DFT results

Calculations on CF₃COOH on a-SiO₂ with 2.1 Me3SiO and 2.1 OH per nm² (coverage 0.69 per nm², reacted: C3H4O2F3 (with CH3 from the surface, on Si)) with r2SCAN+rVV10 (remark: not checked against measurements; one small patch, and a learned potential made the glass; the surface is metastable, as it has a lower form; other products may be lower) yield a reaction energy for chemisorption from the gas, with reaction at the surface (negative = exothermic) of -1.72 eV. With r2SCAN+rVV10, we obtain for Me2AlCl on silicon(100)-(2×1) with one F atom on each dimer atom (coverage 0.85 per nm², reacted: split into AlCH3FCl (with F from the surface, on F) and CH3 (on Si), 1 Al-C bond opened) (remark: not checked against measurements; counts from the monomer, though the vapour can be largely dimers; other products may be lower) a reaction energy for chemisorption from the gas, with reaction at the surface (negative = exothermic) of -2.26 eV. Calculations on HCl adsorbed on bare α-Al2O3(0001) (coverage 0.73 per nm², reacted: split into Cl (on Al) and H (on O), 1 Cl-H bond opened) with r2SCAN+rVV10 (remark: not checked against measurements) yield a reaction energy for chemisorption from the gas, with reaction at the surface (negative = exothermic) of -2.25 eV. Calculations on Zr(NMe2)4 adsorbed on hydroxylated monoclinic HfO2(-111), with 2.3 terminal OH and 2.3 bridging OH per nm² (coverage 0.76 per nm², reacted: split into ZrC6H18N3 (on Hf and O) and C2H7N (with H from the surface, unbound), 1 Zr-N bond opened) with HSE06-D3//r2SCAN+rVV10 (remark: not checked against measurements; other products may be lower) yield a reaction energy for chemisorption from the gas, with reaction at the surface (negative = exothermic) of -4.34 eV. Calculations on AsCl₃ on clean Cu(111) (coverage 1.14 per nm², reacted: split into As (on Cu) and 3 × Cl (on Cu), 3 As-Cl bonds opened) with vdW-DF2 (remark: the same calculation in r2SCAN+rVV10 missed its lab check; other products may be lower) yield a reaction energy for chemisorption from the gas, with reaction at the surface (negative = exothermic) of -2.42 eV. With vdW-DF2, we obtain for H₂O₂ on the unpassivated, Ti-terminated (111) surface of TiN (coverage 1.08 per nm², reacted: split into 2 × OH (on Ti), 1 O-O bond opened) (remark: the same calculation in r2SCAN+rVV10 missed its lab check; the program warned about an electronic state; may include a change of the slab's magnetic state) a reaction energy for chemisorption from the gas, with reaction at the surface (negative = exothermic) of -8.90 eV. With rev-vdW-DF2, we obtain for WOCl₄ on Ru(0001) bearing a (2×2) quarter layer of O at hcp sites (coverage 0.99 per nm², reacted: split into WOCl3 (on O and Ru) and Cl (on Ru), 1 W-Cl bond opened) (remark: not checked against measurements; other products may be lower) a reaction energy for chemisorption from the gas, with reaction at the surface (negative = exothermic) of -3.13 eV. Calculations on O₂ on O-precovered W(110) (half monolayer, threefold hollows, 2×1 periodicity) (coverage 0.88 per nm², reacted: split into 2 × O (on W), 1 O-O bond opened) with r2SCAN+rVV10 (remark: not checked against measurements; other products may be lower) yield a reaction energy for chemisorption from the gas, with reaction at the surface (negative = exothermic) of -8.16 eV. With ωB97M-V//r2SCAN+rVV10, we obtain for ZnMe2 adsorbed on bare β-Ga2O3(010) (coverage 0.73 per nm², reacted: split into ZnCH3 (on O) and CH3 (on Ga), 1 Zn-C bond opened) (remark: not checked against measurements; the surface is metastable, as it has a lower form; other products may be lower) a reaction energy for chemisorption from the gas, with reaction at the surface (negative = exothermic) of -3.03 eV. Calculations on AlMe2Cl adsorbed on bare monoclinic ZrO2(001) (coverage 0.93 per nm², reacted: split into AlC2H6 (on O) and Cl (on Zr), 1 Al-Cl bond opened) with rev-vdW-DF2//r2SCAN+rVV10 (remark: not checked against measurements; counts from the monomer, though the vapour can be largely dimers; the surface is metastable, as it has a lower form; other products may be lower) yield a reaction energy for chemisorption from the gas, with reaction at the surface (negative = exothermic) of -3.46 eV. Calculations on CF₃COOH on O-precovered Ir(111) (quarter monolayer, fcc hollows, 2×2 periodicity) (coverage 0.98 per nm², reacted: split into C2O2F3 (on Ir) and H (on O), 1 O-H bond opened) with rev-vdW-DF2 (remark: not checked against measurements; other products may be lower) yield a reaction energy for chemisorption from the gas, with reaction at the surface (negative = exothermic) of -1.25 eV. With RPBE-D3//r2SCAN+rVV10, we obtain for the RuO₄ adsorption complex on Si₀.₅Ge₀.₅(100)-(2x1) at an hydrogen coverage of one atom per dimer atom (coverage 0.82 per nm², reacted: split into RuO3 (on Ge and Si) and O (on Si), 1 Ru-O bond opened) (remark: not checked against measurements; one random arrangement of the alloy; other products may be lower) a reaction energy for chemisorption from the gas, with reaction at the surface (negative = exothermic) of -3.83 eV. With r2SCAN+rVV10, we obtain for adsorbed methanol (MeOH) on the bare (101̄0) facet of GaN (coverage 1.01 per nm², reacted: split into CH3O (on Ga) and H (on N), 1 O-H bond opened) (remark: not checked against measurements; other products may be lower) a reaction energy for chemisorption from the gas, with reaction at the surface (negative = exothermic) of -2.42 eV. With ωB97M-V//r2SCAN+rVV10, we obtain for HBr on an a-Si₃N₄ slab with 4.3 NH₂ and 4.3 NH per nm² (coverage 0.86 per nm², reacted: split into Br (unbound) and H (on N), 1 Br-H bond opened) (remark: not checked against measurements; one small patch, and a learned potential made the glass; the surface is metastable, as it has a lower form; other products may be lower) a reaction energy for chemisorption from the gas, with reaction at the surface (negative = exothermic) of -1.48 eV. With rev-vdW-DF2//r2SCAN+rVV10, we obtain for AlMe2Cl adsorbed on bare amorphous InGaZnO4 (coverage 0.86 per nm², reacted: split into AlCH3Cl (on O) and CH3 (on O), 1 Al-C bond opened) (remark: not checked against measurements; one small patch, and a learned potential made the glass; counts from the monomer, though the vapour can be largely dimers; other products may be lower) a reaction energy for chemisorption from the gas, with reaction at the surface (negative = exothermic) of -3.60 eV. With r2SCAN+rVV10, we obtain for acetic acid adsorbed on fluorinated bixbyite Y2O3(111), with 3.1 bridging F per nm² (coverage 0.52 per nm², reacted: split into C2H3O2 (on Y) and H (on O), 1 O-H bond opened) (remark: not checked against measurements; other products may be lower) a reaction energy for chemisorption from the gas, with reaction at the surface (negative = exothermic) of -2.71 eV. Calculations on InMe3 adsorbed on Ge(100)-(2×1), with one Cl on each dimer atom (coverage 0.78 per nm², reacted: split into InC2H6Cl (with Cl from the surface, unbound) and CH3 (on Ge), 1 In-C bond opened) with RPBE-D3//r2SCAN+rVV10 (remark: not checked against measurements; other products may be lower) yield a reaction energy for chemisorption from the gas, with reaction at the surface (negative = exothermic) of -1.41 eV. Calculations on N atom adsorbed on an otherwise clean α-MoO₃(010) slab (coverage 0.77 per nm², reacted: NO (with O from the surface, on Mo)) with HSE06-D3//r2SCAN+rVV10 (remark: not checked against measurements; other products may be lower) yield a reaction energy for chemisorption from the gas, with reaction at the surface (negative = exothermic) of -2.90 eV. Calculations on B₂H₆ on clean Mo(110) (coverage 0.89 per nm², reacted: split into B2H5 (on Mo) and H (on Mo), 2 B-H bonds opened) with RPBE (remark: the same calculation in r2SCAN+rVV10 missed its lab check) yield a reaction energy for chemisorption from the gas, with reaction at the surface (negative = exothermic) of -2.55 eV. With rev-vdW-DF2, we obtain for CF₂ adsorbed on θ-TaN(0001) terminated by a complete layer of NH at the sites of the next N (coverage 1.12 per nm², reacted: CHF2 (with H from the surface, on N)) (remark: not checked against measurements; an idealized termination; other products may be lower) a reaction energy for chemisorption from the gas, with reaction at the surface (negative = exothermic) of -3.14 eV. With HSE06-D3//r2SCAN+rVV10, we obtain for HCOOH on the rutile SnO₂ (110) surface, bare (coverage 0.78 per nm², reacted: split into CHO2 (on Sn) and H (on O), 1 O-H bond opened) (remark: depends on the slab's thickness; other products may be lower) a reaction energy for chemisorption from the gas, with reaction at the surface (negative = exothermic) of -2.96 eV. Calculations on tBuCOOH adsorbed on bare RuO2(110) (coverage 0.85 per nm², reacted: split into C5H9O2 (on Ru) and H (on O), 1 O-H bond opened) with r2SCAN+rVV10 (remark: this method missed its lab check; the slab's magnetism is unchecked; the slab's magnetism is probably much exaggerated; other products may be lower) yield a reaction energy for chemisorption from the gas, with reaction at the surface (negative = exothermic) of -3.11 eV. Calculations on HF on the rutile TiO₂ (110) surface, bare (coverage 0.87 per nm², reacted: split into F (on Ti) and H (on O), 1 F-H bond opened) with r2SCAN+rVV10 (remark: not checked against measurements; depends on the slab's thickness) yield a reaction energy for chemisorption from the gas, with reaction at the surface (negative = exothermic) of -1.71 eV. Calculations on Cl2 adsorbed on bare Co(0001) (coverage 1.19 per nm², reacted: split into 2 × Cl (on Co), 1 Cl-Cl bond opened) with RPBE (remark: the same calculation in r2SCAN+rVV10 missed its lab check) yield a reaction energy for chemisorption from the gas, with reaction at the surface (negative = exothermic) of -3.86 eV.